Relaxed structures from a DFT study of N on O's site near the interface of amorphous HfO2 on amorphous InGaZn4O7

They can include metastable forms and reference structures, such as a clean host or a free molecule. Learned potentials proposed many of the starting structures, and made any amorphous part.

A periodic cell (Ga11Hf40In11NO156Zn44, charge +3), relaxed in r2SCAN:
263
Lattice="11 0 0 0 11 0 0 0 26.5684" pbc="T T T"
O 4.38 8.571 0.083
O 10.97 7.04 0.495
O 2.966 6.417 0.614
In 1.564 2.357 0.921
O 6.787 8.916 0.866
O 9.747 9.408 0.877
Zn 7.297 7.037 1.029
Zn 0.222 10.673 1.079
O 6.188 5.46 1.314
Zn 2.851 8.304 1.344
Zn 5.868 1.715 1.459
O 1.362 4.352 1.471
In 8.013 10.456 1.514
O 5.125 10.899 1.546
O 1.83 9.816 1.75
Zn 4.395 5.859 1.883
O 10.908 1.451 2.058
Zn 10.183 7.803 2.112
O 7.788 1.336 2.299
Zn 3.339 10.898 2.333
Zn 5.574 9.113 2.444
O 2.632 1.693 2.597
O 5.38 3.159 2.629
O 8.873 3.942 2.702
Zn 6.912 4.259 2.699
O 8.444 7.084 2.72
Ga 9.32 2.181 2.781
O 4.327 7.719 2.77
Zn 1.49 4.993 3.254
O 3.463 5.331 3.586
O 0.111 6.341 3.577
O 7.058 9.853 3.581
Zn 0.972 1.624 3.847
In 3.748 3.077 3.822
O 10.261 9.001 3.965
In 9.067 5.529 4.061
Zn 8.174 8.44 4.187
O 4.014 10.418 4.194
Ga 3.782 7.01 4.391
Zn 5.839 0.068 4.545
O 9.951 1.616 4.516
O 1.711 3.36 4.466
O 7.075 4.85 4.65
Ga 0.473 7.778 4.656
O 2.267 8.166 4.736
Zn 10.089 10.694 4.907
O 5.056 1.935 5.096
O 1.238 0.072 5.349
Ga 2.736 9.886 5.329
Zn 6.407 3.256 5.479
O 8.292 7.207 5.71
O 10.013 4.628 5.762
O 4.8 7.261 5.899
Zn 0.976 4.307 5.999
Zn 9.552 2.737 6.098
Zn 6.348 6.041 6.096
O 2.222 5.699 6.394
O 8.896 10.361 6.365
O 6.089 10.875 6.54
N 0.109 7.396 6.57
O 7.768 2.368 6.85
O 5.265 4.305 6.825
Zn 4.717 1.31 6.901
Ga 1.206 0.936 7.009
O 0.358 2.554 7.041
Zn 3.033 7.346 7.122
Zn 8.273 8.696 7.113
O 3.224 9.368 7.103
Ga 7.728 0.511 7.227
In 9.442 6.027 7.284
Zn 5.217 9.276 7.291
Zn 3.535 4.729 7.4
O 0.745 8.037 7.383
O 2.942 1.061 7.661
O 7.476 5.446 7.806
O 6.651 8.409 8.216
O 0.839 10.676 8.378
In 6.544 3.649 8.465
O 5.295 2.014 8.624
O 9.184 7.754 8.581
Zn 0.583 3.481 8.828
O 10.489 5.029 8.765
Ga 2.812 10.384 8.824
O 3.623 6.811 8.869
O 8.095 0.123 8.987
O 2.527 3.981 8.961
O 4.714 10.234 9.217
Zn 3.393 2.314 9.352
In 6.851 6.559 9.451
O 10.671 2.147 9.943
In 10.271 8.814 9.906
Ga 0.577 0.593 9.994
O 5.438 4.927 9.984
Zn 4.204 8.316 9.961
In 6.906 9.613 10.078
Zn 5.377 0.904 10.222
O 2.394 0.799 10.347
Zn 8.3 1.463 10.432
O 7.458 3.205 10.409
In 3.383 5.425 10.404
Ga 10.255 5.808 10.375
O 2.522 9.196 10.415
O 0.314 7.232 10.743
O 8.425 6.098 10.845
O 5.925 7.819 10.767
O 10.848 10.379 11.101
O 4.314 2.277 11.202
O 6.852 0.344 11.313
O 8.558 8.972 11.294
Zn 5.737 3.589 11.445
Zn 8.435 4.311 11.676
O 10.451 4.475 11.663
Zn 1.81 7.923 11.823
Zn 10.739 2.572 11.871
O 2.308 4.535 11.995
O 3.636 6.867 12.118
O 4.972 9.695 12.087
In 3.162 10.649 12.052
Zn 9.189 10.565 12.238
Zn 2.759 2.628 12.289
O 9.109 1.553 12.365
Zn 8.223 7.396 12.405
Ga 5.083 7.949 12.635
O 1.092 1.72 12.944
Zn 0.629 5.264 13.003
O 5.172 4.142 13.222
Zn 6.139 10.964 13.15
O 6.543 7.116 13.419
O 2.044 9.449 13.402
Zn 3.483 5.179 13.527
O 1.187 7.022 13.501
O 8.212 4.13 13.566
O 4.112 0.624 13.737
Zn 0.723 10.888 13.732
O 9.393 6.683 13.802
Ga 8.363 2.305 13.947
O 10.03 9.942 13.901
O 6.615 1.774 13.99
Zn 6.522 5.181 14.01
Zn 10.619 8.077 14.211
O 2.951 3.106 14.268
O 7.13 9.733 14.352
O 4.502 8.366 14.522
O 10.952 4.184 14.559
Hf 4.854 2.406 14.741
Hf 2.478 7.872 14.911
Hf 1.167 2.627 15.003
Hf 9.285 5.263 15.241
O 9.497 1.612 15.259
O 3.011 5.953 15.298
Zn 4.251 10.315 15.275
O 1.234 0.66 15.466
Hf 6.56 7.959 15.477
Hf 8.736 10.361 15.495
O 7.29 5.986 15.61
O 0.693 8.177 15.931
O 5.022 4.017 16.007
O 8.148 3.819 16.183
O 8.457 8.431 16.169
O 4.748 1.066 16.265
O 2.98 9.243 16.537
O 7.559 0.597 16.582
O 1.85 3.401 16.732
O 5.736 9.343 16.825
O 10.246 10.078 16.823
O 5.397 6.774 16.939
O 9.835 6.105 16.953
Hf 1.296 10.391 17.049
Hf 3.317 4.883 17.07
Hf 8.731 2.197 17.249
Hf 6.582 4.84 17.334
Hf 10.237 8.017 17.483
Hf 5.845 0.26 17.73
O 10.22 3.635 18.026
O 1.885 0.884 18.144
Hf 4.413 8.084 18.056
O 2.941 6.56 18.187
O 7.21 2.991 18.327
O 10.141 1.152 18.355
O 4.819 4.491 18.443
Hf 0.855 2.499 18.57
O 0.718 9.175 18.635
O 7.666 5.97 18.676
O 8.899 8.71 18.928
O 4.584 10.045 18.892
O 7.429 0.378 19.061
O 2.252 4.038 19.138
O 0.113 6.682 19.115
O 5.104 1.64 19.238
Hf 9.518 5.209 19.168
Hf 9.263 10.71 19.585
O 5.536 7.581 19.708
Hf 4.17 3.413 20.032
Hf 1.684 5.778 20.136
Hf 7.623 7.763 20.212
Hf 7.15 2.11 20.354
O 8.602 3.724 20.384
O 0.562 2.177 20.539
Hf 4.331 0.128 20.555
Hf 1.143 9.013 20.555
O 2.373 10.561 20.63
O 2.631 7.622 20.708
O 10.859 4.765 20.768
O 8.913 1.208 20.878
O 8.884 6.474 20.926
O 10.782 10.462 21.011
O 3.312 1.881 21.121
O 5.846 3.554 21.097
O 3.493 5.065 21.189
O 8.26 9.592 21.239
O 6.106 0.628 21.466
Hf 9.911 2.829 21.614
Hf 4.645 7.417 21.617
O 4.674 9.504 21.803
Hf 1.569 0.989 21.878
O 10.918 7.988 22.001
O 6.659 8.014 22.085
O 1.34 5.907 22.315
Hf 10.102 5.966 22.492
O 5.688 5.936 22.61
O 7.782 2.601 22.655
Hf 6.546 10.062 22.659
Hf 9.856 9.901 22.836
O 1.642 3.139 22.948
O 1.529 9.692 22.904
O 10.81 1.181 22.999
Hf 6.461 4.125 22.999
Hf 2.85 4.614 23.108
O 10.231 3.993 23.248
O 3.547 7.327 23.331
O 8.189 5.498 23.42
Hf 1.506 7.684 23.425
O 8.236 10.903 23.537
O 2.5 0.921 23.714
O 4.547 3.502 23.653
O 8.818 8.254 23.718
Hf 7.059 7.118 24.048
O 5.665 0.622 24.25
O 10.916 6.726 24.416
O 6.02 8.921 24.452
Hf 0.403 2.492 24.583
Hf 7.685 1.502 24.652
O 10.738 9.677 24.711
O 2.411 5.657 24.809
Hf 4.034 1.875 24.878
Zn 9.04 4.191 24.924
Hf 1.816 10.425 24.901
O 7.126 3.569 24.976
O 9.464 2.084 25.16
O 5.59 6.1 25.23
O 2.122 8.427 25.242
Hf 3.889 7.127 25.409
O 2.297 2.895 25.594
Hf 9.848 8.064 25.6
O 3.599 0.011 25.802
O 10.861 4.136 25.76
O 8.176 6.986 25.854
Hf 5.502 10.173 26.045
O 0.81 0.81 26.051
O 7.231 0.365 26.304
Zn 5.872 4.362 26.267
O 5.051 2.579 26.434
Hf 1.106 5.535 26.427

A periodic cell (Ga11Hf40In11NO156Zn44, charge +5), relaxed in r2SCAN:
263
Lattice="11 0 0 0 11 0 0 0 26.5684" pbc="T T T"
O 1.211 0.201 0.061
O 4.318 8.475 0.127
O 0.115 6.885 0.268
O 2.977 6.243 0.662
O 6.783 8.831 0.849
Zn 7.195 6.939 0.9
O 9.696 9.161 0.873
In 1.404 2.074 1.001
O 6.165 5.353 1.296
Zn 5.756 1.604 1.393
Zn 2.924 8.108 1.437
Zn 0.188 10.292 1.39
In 8.044 10.387 1.468
O 1.254 4.107 1.61
O 5.013 10.768 1.593
Zn 10.06 7.253 1.764
Zn 4.403 5.715 1.971
O 10.789 1.205 2.174
O 7.714 1.213 2.362
O 1.65 9.223 2.351
Zn 5.605 8.993 2.474
O 5.314 3.079 2.579
Zn 3.326 10.735 2.555
O 2.546 1.483 2.704
O 8.843 3.838 2.707
Zn 6.887 4.141 2.684
O 8.405 6.931 2.652
Ga 9.25 2.06 2.836
O 4.348 7.609 2.856
Zn 1.482 4.965 3.281
O 0.173 6.452 3.382
O 7.059 9.716 3.598
O 3.441 5.258 3.664
Ga 0.783 8.195 3.723
In 3.713 2.942 3.817
Zn 0.909 1.588 3.925
O 10.228 9.136 3.936
In 9.088 5.464 4.01
Zn 8.365 8.392 4.019
O 4.011 10.265 4.34
O 1.714 3.305 4.504
Ga 3.728 6.947 4.482
O 9.928 1.625 4.59
Zn 5.863 10.928 4.587
O 7.09 4.763 4.674
O 2.189 8.056 4.917
Zn 10.117 10.71 4.988
O 5.071 1.819 5.078
O 1.229 0.021 5.44
Zn 6.434 3.123 5.44
Ga 2.71 9.789 5.483
O 10.063 4.604 5.688
O 8.451 7.146 5.659
Zn 1.023 4.316 6.008
O 4.782 7.165 5.971
Zn 9.579 2.717 6.148
Zn 6.177 5.839 6.067
O 8.885 10.396 6.393
O 2.288 5.606 6.554
O 6.11 10.826 6.596
O 5.262 4.102 6.831
Zn 8.203 8.69 6.829
Zn 4.725 1.269 6.925
O 7.78 2.388 6.881
Ga 1.198 0.968 7.05
O 0.367 2.597 7.079
In 9.236 5.843 7.141
O 3.221 9.295 7.211
Ga 7.728 0.532 7.258
Zn 3.105 7.227 7.297
Zn 3.537 4.478 7.378
N 10.938 7.681 7.474
Zn 5.248 9.266 7.452
O 2.939 1.056 7.666
O 7.32 5.463 7.816
O 1.009 7.937 7.96
O 9.928 8.149 8.182
O 6.871 8.38 8.201
In 6.55 3.559 8.506
O 0.783 10.754 8.463
O 10.455 5.186 8.647
O 5.318 1.908 8.697
Zn 0.6 3.625 8.819
Ga 2.793 10.394 8.835
O 8.129 0.23 9.012
O 2.559 3.969 9.037
O 4.036 6.946 9.01
O 4.685 10.201 9.206
Zn 3.482 2.308 9.44
In 6.438 6.528 9.421
Ga 0.616 0.791 10.04
O 10.713 2.323 9.95
O 5.359 4.785 10.022
In 10.968 8.97 10.038
In 7.261 9.538 10.005
Zn 4.223 8.537 10.226
Zn 5.417 0.718 10.286
O 2.45 0.797 10.334
Ga 10.193 5.87 10.326
O 2.269 9.156 10.302
O 7.436 3.198 10.44
In 3.375 5.491 10.411
Zn 8.277 1.481 10.51
O 8.353 6.149 10.643
O 0.46 7.1 10.734
O 6.122 7.953 10.853
O 8.943 8.906 11.107
O 4.37 2.132 11.316
O 10.984 10.632 11.275
O 6.945 0.151 11.37
Zn 5.739 3.502 11.522
Zn 8.389 4.413 11.621
O 10.4 4.546 11.606
Zn 10.716 2.658 11.91
Zn 1.923 7.914 11.926
O 2.307 4.617 12.006
O 4.711 9.702 11.955
O 3.701 6.926 12.076
Zn 9.181 10.57 12.178
In 3.037 10.848 12.191
Zn 2.789 2.748 12.278
Zn 8.227 7.417 12.259
O 9.111 1.599 12.357
Ga 5.105 8.039 12.684
O 1.138 1.773 12.894
Zn 0.568 5.33 12.957
O 5.138 4.208 13.222
Zn 6.068 10.992 13.154
O 6.584 7.187 13.398
O 1.981 9.478 13.401
O 8.177 4.184 13.503
O 1.193 7.039 13.534
Zn 3.462 5.226 13.575
O 9.394 6.694 13.7
Zn 0.604 10.932 13.668
O 4.17 0.595 13.82
O 6.581 1.846 13.91
Ga 8.334 2.361 13.922
O 9.949 9.947 13.866
Zn 6.508 5.251 13.961
Zn 10.58 8.101 14.194
O 2.965 3.122 14.257
O 7.059 9.768 14.32
O 10.923 4.186 14.488
O 4.479 8.39 14.504
Hf 4.858 2.461 14.766
Hf 2.451 7.92 14.945
Hf 1.165 2.664 14.981
O 9.464 1.632 15.215
Hf 9.264 5.297 15.179
O 2.989 6.005 15.329
O 1.183 0.691 15.394
Zn 4.273 10.338 15.365
Hf 6.542 7.987 15.465
Hf 8.678 10.403 15.458
O 7.274 6.021 15.576
O 0.652 8.25 15.912
O 4.998 4.084 16.001
O 8.137 3.842 16.118
O 8.42 8.468 16.13
O 4.721 1.164 16.303
O 7.508 0.659 16.523
O 2.945 9.283 16.55
O 1.841 3.454 16.698
O 5.687 9.414 16.784
O 10.185 10.132 16.789
O 9.812 6.151 16.878
O 5.384 6.838 16.924
Hf 1.239 10.45 17.004
Hf 3.31 4.923 17.094
Hf 8.725 2.224 17.199
Hf 6.578 4.883 17.299
Hf 10.2 8.061 17.449
Hf 5.827 0.323 17.727
O 10.21 3.672 17.969
Hf 4.401 8.14 18.049
O 1.873 0.94 18.073
O 2.93 6.62 18.224
O 10.148 1.2 18.318
O 7.203 3.039 18.273
O 4.837 4.546 18.436
Hf 0.856 2.551 18.531
O 7.657 6.031 18.619
O 0.66 9.26 18.61
O 8.856 8.765 18.881
O 4.586 10.089 18.899
O 7.44 0.439 18.996
O 0.098 6.723 19.019
O 2.277 4.093 19.099
Hf 9.513 5.254 19.093
O 5.098 1.696 19.232
Hf 9.267 10.751 19.541
O 5.515 7.614 19.694
Hf 4.187 3.48 20.03
Hf 1.686 5.864 20.065
Hf 7.611 7.804 20.166
Hf 7.145 2.162 20.276
O 8.566 3.785 20.345
O 0.604 2.238 20.503
Hf 1.143 9.165 20.52
Hf 4.331 0.176 20.563
O 2.356 10.721 20.629
O 10.864 4.811 20.66
O 8.889 1.271 20.815
O 2.586 7.727 20.77
O 8.874 6.519 20.858
O 10.738 10.545 20.985
O 5.872 3.581 21.105
O 3.555 5.193 21.108
O 3.385 1.966 21.195
O 8.252 9.635 21.215
O 6.139 0.656 21.412
Hf 9.915 2.873 21.517
Hf 4.644 7.436 21.592
O 4.659 9.545 21.822
Hf 1.594 1.143 21.943
O 10.903 8.064 21.878
O 6.645 8.054 22.054
O 1.343 5.926 22.225
Hf 10.123 6.01 22.389
O 5.721 5.957 22.603
Hf 6.593 10.124 22.616
O 7.858 2.625 22.73
O 1.465 9.787 22.848
Hf 9.88 9.929 22.811
O 10.777 1.345 22.939
O 1.712 3.215 22.936
Hf 6.521 4.125 22.991
Hf 2.923 4.695 23.039
O 10.232 4.074 23.132
O 3.534 7.153 23.305
Hf 1.535 7.746 23.254
O 8.181 5.545 23.358
O 8.273 10.934 23.533
O 4.582 3.541 23.656
O 8.78 8.295 23.727
O 2.441 1.005 23.831
Hf 7.004 7.145 23.961
O 5.774 0.73 24.137
O 10.94 6.827 24.184
O 6.039 8.955 24.434
Hf 0.148 2.821 24.474
Hf 7.825 1.551 24.679
Hf 4.178 1.761 24.705
O 10.744 9.708 24.709
O 2.432 5.495 24.849
Hf 1.843 10.394 24.931
O 7.171 3.592 25.049
O 2.181 8.404 25.107
Zn 8.75 4.831 25.202
O 5.594 6.139 25.237
O 9.622 1.853 25.331
Hf 3.801 7.021 25.425
Hf 9.922 8.019 25.486
O 3.744 10.909 25.637
O 10.512 4.395 25.705
O 1.745 3.031 25.761
O 8.265 6.776 25.81
Hf 5.512 10.053 26.076
Zn 5.753 4.295 26.227
O 7.143 0.381 26.337
O 4.864 2.547 26.396
Hf 1.192 5.163 26.475

A periodic cell (Ga11Hf40In11NO156Zn44, charge +3, net moment 2 μB), relaxed in r2SCAN:
263
Lattice="11 0 0 0 11 0 0 0 26.5684" pbc="T T T"
O 1.206 0.165 0.095
O 4.276 8.435 0.179
O 0.092 6.869 0.285
O 2.96 6.207 0.693
O 6.745 8.787 0.917
O 9.68 9.157 0.87
In 1.389 2.053 1.032
Zn 7.25 6.918 0.982
O 6.179 5.339 1.308
Zn 5.75 1.564 1.389
Zn 2.912 8.05 1.546
Zn 0.173 10.276 1.461
In 8.017 10.343 1.543
O 1.206 4.094 1.63
O 4.995 10.732 1.618
Zn 10.104 7.3 1.83
Zn 4.443 5.744 2.029
O 10.797 1.186 2.214
O 7.731 1.201 2.389
O 1.65 9.231 2.403
O 5.338 3.042 2.549
Zn 5.561 8.935 2.585
Zn 3.295 10.714 2.567
O 2.558 1.486 2.71
O 8.897 3.832 2.696
Zn 6.917 4.098 2.69
O 8.441 6.938 2.693
Ga 9.262 2.051 2.886
O 4.287 7.563 2.964
Zn 1.498 4.961 3.292
O 0.225 6.489 3.403
O 7.062 9.727 3.586
O 3.477 5.19 3.654
In 3.745 2.945 3.822
Ga 0.768 8.231 3.839
O 10.204 9.198 3.866
Zn 0.918 1.599 3.966
In 9.112 5.446 4.049
Zn 8.338 8.392 4.137
O 4.053 10.34 4.353
O 1.735 3.308 4.508
Zn 5.918 0.021 4.551
O 9.935 1.639 4.641
O 7.139 4.747 4.607
Ga 3.666 6.806 4.673
O 2.24 8.141 4.945
Zn 10.104 10.707 5.045
O 5.112 1.882 5.1
O 1.258 0.068 5.438
Zn 6.436 3.215 5.516
Ga 2.746 9.863 5.489
O 10.151 4.684 5.733
O 8.253 7.162 5.678
O 4.988 7.295 5.865
Zn 1.146 4.365 6.024
Zn 6.475 6.021 6.03
Zn 9.607 2.807 6.188
O 2.472 5.776 6.236
O 8.889 10.344 6.437
N 10.943 7.772 6.498
O 6.106 10.779 6.553
O 5.371 4.364 6.805
Zn 4.785 1.22 6.919
O 7.815 2.354 6.884
Zn 5.255 8.958 6.942
Ga 1.242 1.003 7.062
O 0.436 2.642 7.067
Zn 8.238 8.67 7.087
In 9.526 6.105 7.201
O 3.251 9.34 7.229
Ga 7.716 0.493 7.273
Zn 2.477 7.428 7.336
Zn 3.749 5.014 7.511
O 0.637 8.178 7.458
O 2.998 1.09 7.674
O 7.614 5.429 7.806
O 6.613 8.44 8.211
O 0.881 10.761 8.424
In 6.614 3.687 8.45
O 5.367 2.048 8.589
O 9.119 7.723 8.599
O 10.648 5.186 8.692
O 3.546 6.758 8.806
Zn 0.657 3.577 8.854
O 2.595 4.066 8.922
Ga 2.888 10.445 8.854
O 8.122 0.124 9.031
Zn 3.447 2.39 9.269
In 6.971 6.631 9.394
O 4.744 10.345 9.361
Zn 4.24 8.295 9.801
In 10.203 8.934 9.821
O 10.749 2.232 9.937
O 5.488 5.007 9.929
Ga 0.629 0.664 10.037
In 6.798 9.684 10.091
Zn 5.386 1.041 10.262
Ga 10.28 5.915 10.313
O 2.447 0.842 10.388
Zn 8.295 1.497 10.438
O 7.495 3.258 10.41
In 3.431 5.426 10.443
O 2.59 9.18 10.386
O 0.278 7.376 10.694
O 5.893 7.805 10.713
O 8.462 6.152 10.841
O 4.315 2.454 11.129
O 10.849 10.429 11.086
O 6.85 0.434 11.337
O 8.513 9.043 11.26
Zn 5.782 3.697 11.419
O 10.489 4.564 11.596
Zn 8.486 4.373 11.652
Zn 1.801 7.958 11.771
Zn 10.753 2.659 11.854
O 2.307 4.554 12.002
In 3.251 10.611 11.985
O 3.641 6.87 12.141
O 5.074 9.701 12.13
Zn 9.195 10.608 12.215
O 9.139 1.606 12.345
Zn 2.769 2.626 12.262
Zn 8.252 7.464 12.378
Ga 5.113 7.938 12.578
O 1.082 1.785 12.935
Zn 0.646 5.308 12.977
Zn 6.186 0.008 13.16
O 5.194 4.178 13.215
O 6.573 7.151 13.39
O 2.091 9.502 13.382
O 8.239 4.175 13.54
Zn 3.482 5.184 13.538
O 1.187 7.079 13.458
O 4.12 0.702 13.64
Zn 0.753 10.935 13.669
O 9.398 6.734 13.787
Ga 8.383 2.349 13.915
O 10.046 9.995 13.882
O 6.642 1.816 14.005
Zn 6.55 5.23 13.968
Zn 10.628 8.128 14.18
O 2.958 3.145 14.256
O 7.138 9.763 14.368
O 10.961 4.232 14.535
O 4.522 8.401 14.517
Hf 4.863 2.44 14.712
Hf 2.492 7.904 14.869
Hf 1.174 2.669 14.984
O 9.507 1.659 15.241
Hf 9.291 5.309 15.21
Zn 4.201 10.357 15.159
O 2.993 5.987 15.299
O 1.251 0.694 15.427
Hf 6.561 7.996 15.462
Hf 8.752 10.388 15.484
O 7.282 6.03 15.589
O 0.706 8.22 15.898
O 4.999 4.029 16.001
O 8.48 8.461 16.148
O 4.739 1.038 16.194
O 8.144 3.872 16.157
O 2.998 9.27 16.498
O 7.566 0.613 16.573
O 1.853 3.446 16.726
O 10.26 10.121 16.827
O 9.823 6.14 16.932
O 5.342 6.766 16.909
O 5.785 9.322 16.88
Hf 1.312 10.419 17.003
Hf 3.318 4.923 17.068
Hf 8.734 2.233 17.191
Hf 6.565 4.874 17.293
Hf 10.256 8.049 17.461
Hf 5.816 0.255 17.693
O 10.213 3.667 17.984
Hf 4.4 8.111 18.031
O 1.855 0.918 18.114
O 2.921 6.588 18.241
O 7.179 2.982 18.264
O 10.097 1.2 18.358
O 4.821 4.516 18.437
Hf 0.843 2.535 18.556
O 7.636 6.005 18.629
O 0.772 9.19 18.593
O 8.904 8.73 18.91
O 4.516 10.071 18.873
O 7.358 0.345 19.044
Hf 9.5 5.249 19.103
O 0.097 6.71 19.055
O 5.059 1.669 19.208
O 2.25 4.057 19.151
Hf 9.217 10.736 19.551
O 5.502 7.603 19.701
Hf 4.167 3.458 20.03
Hf 1.672 5.836 20.091
Hf 7.107 2.131 20.249
Hf 7.599 7.798 20.178
O 8.54 3.756 20.335
Hf 4.305 0.153 20.547
O 0.57 2.215 20.526
Hf 1.125 9.143 20.526
O 10.834 4.795 20.678
O 2.331 10.702 20.662
O 8.839 1.247 20.828
O 2.56 7.704 20.82
O 8.844 6.498 20.876
O 10.698 10.502 20.975
O 5.855 3.543 21.114
O 3.552 5.18 21.123
O 3.367 1.944 21.198
O 8.216 9.613 21.226
O 6.099 0.642 21.416
Hf 9.87 2.85 21.532
Hf 4.629 7.405 21.602
O 4.639 9.523 21.82
O 10.885 8.033 21.886
Hf 1.578 1.135 21.966
O 6.621 8.035 22.076
O 1.327 5.893 22.244
Hf 10.101 5.995 22.412
O 5.716 5.926 22.608
Hf 6.562 10.117 22.63
O 7.866 2.614 22.764
Hf 9.868 9.893 22.828
O 10.758 1.327 22.948
O 1.419 9.769 22.865
O 1.708 3.193 22.958
Hf 6.509 4.093 23.006
O 10.222 4.057 23.138
Hf 2.918 4.678 23.061
O 3.526 7.115 23.323
Hf 1.528 7.724 23.255
O 8.165 5.524 23.382
O 8.26 10.909 23.546
O 4.569 3.514 23.66
O 8.77 8.265 23.736
O 2.418 0.979 23.856
Hf 6.978 7.127 23.983
O 5.778 0.735 24.109
O 10.933 6.817 24.197
Hf 0.124 2.807 24.492
O 6.031 8.943 24.465
Hf 7.806 1.517 24.709
Hf 4.178 1.723 24.706
O 10.721 9.69 24.73
O 2.413 5.462 24.873
Hf 1.823 10.371 24.961
O 7.15 3.567 25.072
O 2.172 8.382 25.106
Zn 8.717 4.817 25.233
O 5.561 6.115 25.241
O 9.608 1.829 25.348
Hf 3.769 6.991 25.466
Hf 9.905 8.001 25.517
O 3.75 10.866 25.63
O 10.485 4.385 25.71
O 1.704 3.01 25.788
O 8.24 6.765 25.826
Hf 5.491 9.988 26.152
Zn 5.736 4.274 26.265
O 7.112 0.349 26.37
O 4.844 2.521 26.387
Hf 1.165 5.145 26.505
